Simulation summary

DFT (r2SCAN) run on TiWAl6 (space group C2/m), Hf substituting for Ti (Hf_Ti), substituted fraction x = 1/6 finished: length of lattice vector a = 9.228 Å, cell length b = 3.791 Å, lattice constant c = 7.634 Å, mean dopant-site bond length (CN = 12) = 2.815 Å, relative variation of the volume per atom = 0.755 %
hybrid DFT (HSE06) run on Sc4CNSe2 (space group P2/m), Ti substituting for Sc (next to 2 C and 1 N), 1 in 16 finished: average DOS within approximately ±0.4 eV of the Fermi level = 0.243 states/eV per atom
PET-MAD-S 1.6 (machine-learned potential) run on InSnSb (space group R3m) finished: incompressibility = 29 GPa
DFT-PBEsol run on Ti8Mn2Co5Rh (space group I4/mmm) finished: average DOS within approximately ±0.4 eV of the Fermi level = 0.918 states/eV per atom, DOS spin polarization near EF = 6.21 %, largest on-site spin moment = 0.743 Bohr magnetons, mixing enthalpy with respect to P4/mmm Ti4MnRh3 and P4/mmm Ti4MnCo3 = 8.533 meV per atom
DFT (r2SCAN) run on NiCu2Sn4 (space group C2/m), (001) surface, 5.1 Å film (remark: doubtful) finished: average DOS within approximately ±0.2 eV of the Fermi level = 0.325 states/eV per atom
DFT (LDA) run on (0 1 0)-oriented Tl2PdHgCl6 surface (space group C2/m), 10.2 Å thick film finished: E_vac − E_CBM = 5.00 eV
DFT (r2SCAN) run on PdNi, slab cut parallel to the (11-20) plane, about 8 Å thick, with platinum in place of the outermost palladium finished: net magnetization = 0.63 μ_B/atom
hybrid DFT (HSE06) run on Ag2PdSn (space group P-6m2) finished: average DOS within approximately ±0.2 eV of the Fermi level = 0.390 states/eV per atom, average Fermi velocity = 7.948 10⁵ m/s
DFT (r2SCAN) run on (0 0 1)-oriented Ge3Te4 surface (space group C2/m), 12.4 Å thick film finished: average DOS within approximately ±0.2 eV of the Fermi level = 0.358 states/eV per atom
RS-DDH run on TiSi3C4 (space group Amm2) finished: calculated widest DOS gap near the Fermi level EF = 2.227 eV, calculated energy gap between occupied and unoccupied states = 2.227 eV
N12-SX run on (1 0 0)-oriented ordered PbS0.75Se0.25 surface (space group P2_1/m), 7.9 Å thick film finished: E_vac − E_VBM = 4.83 eV
r2SCAN+SOC run on Y6AuSe5 (space group C2/m), P substituting for Se (P_Se) (site 3 of 3), with 20% phosphorus finished: average DOS within approximately ±0.4 eV of the Fermi level = 0.402 states/eV per atom